Computed values

Compound	System	Method	Remark	Result
an extra Bi atom in amorphous W4N	relaxed from the largest voids, mean over sites	RPBE on r2SCAN geometries	the same calculation in r2SCAN missed its lab check; a learned potential made the glass; the glass settled further at some sites; single hops understate the barrier to diffusion	barrier of the easiest single hop 1.88 eV; solution energy at the easiest hop's saddle (against bulk Bi) 5.14 eV
Bi_i in amorphous W39Si23N38	initial guess: largest voids, structure relaxed, mean across sites	RPBE on r2SCAN geometries	the same calculation in r2SCAN missed its lab check; a learned potential made the glass; the glass settled further at some sites; single hops understate the barrier to diffusion	barrier of the easiest single hop 1.60 eV
Si_i in amorphous Ru46W28N26	initial guess: largest voids, structure relaxed, mean across sites	r2SCAN	this method missed its lab check; a learned potential made the glass; the glass settled further at some sites; single hops understate the barrier to diffusion	barrier of the easiest single hop 1.29 eV; solution energy at the easiest hop's saddle (against bulk Si) 0.74 eV
an extra Li atom in amorphous Ru70Ta30	relaxed from the largest voids, mean over sites	PBEsol on r2SCAN geometries	the same calculation in r2SCAN missed its lab check; a learned potential made the glass; single hops understate the barrier to diffusion	barrier of the easiest single hop 1.21 eV
Na_i in amorphous Ti35Al15N50	initial guess: largest voids, structure relaxed, mean across sites	RPBE on r2SCAN geometries	the same calculation in r2SCAN missed its lab check; a learned potential made the glass; the glass settled further at some sites; single hops understate the barrier to diffusion	barrier of the easiest single hop 1.81 eV; solution energy at the easiest hop's saddle (against bulk Na) 2.52 eV
Pd_i in amorphous Ru80P20	initial guess: largest voids, structure relaxed, mean across sites	PBEsol on r2SCAN geometries	the same calculation in r2SCAN missed its lab check; a learned potential made the glass; some hops don't start from their lowest state; single hops understate the barrier to diffusion	barrier of the easiest single hop 1.22 eV
Na_i in amorphous MoN	initial guess: largest voids, structure relaxed, mean across sites	PBEsol on r2SCAN geometries	the same calculation in r2SCAN missed its lab check; a learned potential made the glass; some hops end in hardly any well; the glass settled further at some sites; single hops understate the barrier to diffusion	barrier of the easiest single hop 1.12 eV; solution energy at the easiest hop's saddle (against bulk Na) 1.27 eV
Sn_i in amorphous Ta40W35Si25	initial guess: largest voids, structure relaxed, mean across sites	r2SCAN	this method missed its lab check; a learned potential made the glass; single hops understate the barrier to diffusion	barrier of the easiest single hop 1.88 eV
Mg_i in amorphous W50Si20N30	initial guess: largest voids, structure relaxed, mean across sites	PBEsol on r2SCAN geometries	the same calculation in r2SCAN missed its lab check; a learned potential made the glass; the glass settled further at some sites; other atoms move most in some hops; some hops don't start from their lowest state; single hops understate the barrier to diffusion	barrier of the easiest single hop 1.99 eV; solution energy at the easiest hop's saddle (against bulk Mg) 1.72 eV
an extra Pt atom in amorphous Mo2C	relaxed from the largest voids, mean over sites	PBEsol on r2SCAN geometries	the same calculation in r2SCAN missed its lab check; a learned potential made the glass; other atoms move most in some hops; single hops understate the barrier to diffusion	barrier of the easiest single hop 2.08 eV; solution energy at the easiest hop's saddle (against bulk Pt) 2.72 eV
K_i in amorphous Ti42Si8N50	initial guess: largest voids, structure relaxed, mean across sites	RPBE on r2SCAN geometries	the same calculation in r2SCAN missed its lab check; a learned potential made the glass; other atoms move most in some hops; single hops understate the barrier to diffusion	barrier of the easiest single hop 2.48 eV; solution energy at the easiest hop's saddle (against bulk K) 3.81 eV
an extra P atom in amorphous Ti38B25N37	relaxed from the largest voids, mean over sites	PBEsol on r2SCAN geometries	the same calculation in r2SCAN missed its lab check; a learned potential made the glass; some hops don't start from their lowest state; single hops understate the barrier to diffusion	barrier of the easiest single hop 1.41 eV; solution energy at the easiest hop's saddle (against bulk P) 1.72 eV